Calculated properties

compound, space group, case, functional, remark, result
ScAlN2, P4/mmm, +1.6% biaxial strain in the (001) plane, PBEsol, -, lowest optical phonon at the zone centre (negative if imaginary) 116.7 cm⁻¹
MgSc3C, Pm-3m, -, vdW-DF-cx, -, lowest optical phonon at the zone centre (negative if imaginary) 185.4 cm⁻¹
rock-salt CdS, "Fm-3m, #225", +0.5% biaxial strain parallel to (110), r²SCAN, -, lowest optical phonon at the zone centre (negative if imaginary) 128.1 cm⁻¹
Nb2Pt, "I4/mcm, #140", at 6 GPa, PET-MAD-S 1.6 (machine-learned potential), -, lowest optical phonon at the zone centre (negative if imaginary) 90.41 cm⁻¹
Sr2RuAgSi2, "P-4m2, #115", -, PBEsol, -, lowest optical phonon at the zone centre (negative if imaginary) 97.20 cm⁻¹; resistivity from phonons at 300 K (in the basal plane) 32.41 μΩ cm; resistivity from phonons at 300 K (along c) 37.77 μΩ cm; electron-phonon coupling constant λ 0.277; electrons' mean free path at 300 K 7.293 nm
Li2GeI4, "C2/m, #12", keeping the Li2SnI4 lattice, r²SCAN, -, lowest optical phonon at the zone centre (negative if imaginary) -69.53 cm⁻¹; mean electronic relative permittivity 4.460; long-wavelength refractive index (mean over directions) 2.112
SrSbPO6, "P312, #149", keeping the SrSbAsO6 lattice, r²SCAN, -, lowest optical phonon at the zone centre (negative if imaginary) 115.6 cm⁻¹; mean electronic relative permittivity 3.257; long-wavelength refractive index (mean over directions) 1.805; birefringence (extraordinary less ordinary index) -0.202
ordered AlP0.75As0.25, "R3m, #160", -1% biaxial strain parallel to (0001), PBEsol, -, lowest optical phonon at the zone centre (negative if imaginary) 66.05 cm⁻¹; mean lattice thermal conductivity at 300 K 42.50 W/(m K); lattice thermal conductivity across the c axis at 300 K 49.78 W/(m K); mean lattice thermal conductivity at 300 K with a single isotope of each element 42.50 W/(m K)
AgSbSn2, "P4/mmm, #123", -, PET-OMat-S (machine-learned potential), -, lowest optical phonon at the zone centre (negative if imaginary) -31.02 cm⁻¹
Na2CdSTe, "P3m1, #156", -, rVV10, -, lowest optical phonon at the zone centre (negative if imaginary) 73.53 cm⁻¹
HgAlSBr, "P3m1, #156", -, LDA, -, lowest optical phonon at the zone centre (negative if imaginary) 24.54 cm⁻¹
CoPt2Ni, "P4/mmm, #123", -, EAM (force field), -, lowest optical phonon at the zone centre (negative if imaginary) 104.7 cm⁻¹
1T-SiTe2, "P-3m1, #164", under uniaxial strain of +1% in the [11-20] direction, optB88-vdW, -, lowest optical phonon at the zone centre (negative if imaginary) 79.12 cm⁻¹
LuAl2N3, "Imm2, #44", -, HSE06, -, lowest optical phonon at the zone centre (negative if imaginary) 161.5 cm⁻¹
ordered HgSe0.25Te0.75, "P3m1, #156", -, Stillinger-Weber (force field), -, lowest optical phonon at the zone centre (negative if imaginary) 26.50 cm⁻¹
PtNi2Ga, "I-4m2, #119", -, HSE06, doubtful, lowest optical phonon at the zone centre (negative if imaginary) -112.7 cm⁻¹
La4PAsBiSb, "P2/m, #10", -, PBEsol, -, lowest optical phonon at the zone centre (negative if imaginary) 61.94 cm⁻¹
LaPtI, "P-3m1, #164", +0.75% biaxial strain parallel to (0001), rVV10, -, lowest optical phonon at the zone centre (negative if imaginary) 43.91 cm⁻¹
HgZn4Se2Te3, R3m, +2.4% uniaxial strain along [11-20], PBEsol, -, lowest optical phonon at the zone centre (negative if imaginary) 19.05 cm⁻¹
RuCuZnSn, "F-43m, #216", -, HSE06, "doubtful: differences from other cells or methods may come from unequal k-meshes, smearings or other settings", lowest optical phonon at the zone centre (negative if imaginary) 117.0 cm⁻¹
RaNaSF, "P4/nmm, #129", -, PBEsol, -, lowest optical phonon at the zone centre (negative if imaginary) 59.44 cm⁻¹; mean electronic relative permittivity 3.825; long-wavelength refractive index (mean over directions) 1.956; birefringence (extraordinary less ordinary index) -0.078
Cs2PbCl2At2, "I4/mmm, #139", at 6 GPa, PET-MAD-S 1.6 (machine-learned potential), -, lowest optical phonon at the zone centre (negative if imaginary) 25.35 cm⁻¹
InAl4P4As, "R3m, #160", -, PBEsol, -, lowest optical phonon at the zone centre (negative if imaginary) 48.05 cm⁻¹
Mg2Zn3Se5, I4/mmm, -, PBEsol, -, lowest optical phonon at the zone centre (negative if imaginary) 35.42 cm⁻¹